Calculated properties

We ran PET-OMat-S (machine-learned potential) on In4AuAgLa2 (Amm2) and found that its volume is 25.4 Å³ per atom. When InB2N3 (P-6m2) is calculated with r²SCAN+rVV10, the volume is 11.5 Å³ per atom.